Computed values

Task: estimate the RPBE-D3(0) on r2SCAN+rVV10 geometries result for one Si atom on a suspended h-BN monolayer with a V_B whose 3 rim atoms are O-substituted (remark: r2SCAN+rVV10 missed the one such barrier measured; bonds of the sheet break open; partly strain, at r2SCAN+rVV10's lattice constant).
Answer: energy at the permeation saddle point (free-atom limit taken as zero) 1.29 eV and energy at the transition state for passing through, with respect to adsorption on the pristine sheet 1.95 eV

Task: estimate the HSE06-D3(BJ) on r2SCAN+rVV10 geometries result for an isolated P atom on free-standing pristine single-layer 1H-MoS$_2$ (remark: r2SCAN+rVV10 missed the one such barrier measured; partly strain, at r2SCAN+rVV10's lattice constant).
Answer: energy at the permeation saddle point (free-atom limit taken as zero) 1.46 eV

Q: What does r2SCAN+rVV10 give for one N atom on free-standing monolayer h-BN, four-atom hole around one B (that B and its three neighbours removed) (remark: not checked against measurements; roughly relaxed, and needn't be a minimum or a saddle)?
A: The ΔE vs free atom at the neck of the widest channel is 1.25 eV.

Q: What does HSE06-D3(BJ) on r2SCAN+rVV10 geometries give for a single C atom on a pristine freestanding h-BN monolayer (remark: r2SCAN+rVV10 missed the one such barrier measured; bonds of the sheet break open; partly strain, at r2SCAN+rVV10's lattice constant)?
A: The energy at the permeation saddle point (free-atom limit taken as zero) is 0.95 eV.

Q: What does HSE06+rVV10 on r2SCAN+rVV10 geometries give for single Re atom on free-standing ML 1H-MoSe$_2$ with a pair of nearest-neighbour vacant Se columns (remark: the same calculation in r2SCAN+rVV10 missed its lab check; the saddle is unconfirmed)?
A: The ΔE$_{TS}$ for atom permeation, referenced to the gas-phase atom is -5.17 eV and the relative energy of the pass-through transition state (zero: adatom on pristine sheet) is -4.15 eV.

Q: What does RPBE on r2SCAN+rVV10 geometries give for GaS monolayer, free-standing, with one top-side S point vacancy and one Zr atom (remark: the same calculation in r2SCAN+rVV10 missed its lab check; may not be converged)?
A: The ΔE$_{TS}$ for atom permeation, referenced to the gas-phase atom is -3.23 eV and the relative energy of the pass-through transition state (zero: adatom on pristine sheet) is -0.29 eV.

Q: What does r2SCAN+rVV10 give for one N atom on free-standing graphene with a four-atom hole (one C and its three neighbours) (remark: not checked against measurements; roughly relaxed, and needn't be a minimum or a saddle)?
A: The ΔE vs free atom at the neck of the widest channel is 1.79 eV.

Q: What does r2SCAN+rVV10 give for one P atom on free-standing single-layer 1H-WS$_2$ with an opposite-face S divacancy of minimal separation (remark: r2SCAN+rVV10 missed the one such barrier measured; bonds of the sheet break open)?
A: The energy at the permeation saddle point (free-atom limit taken as zero) is -2.00 eV and the energy at the transition state for passing through, with respect to adsorption on the pristine sheet is -1.42 eV.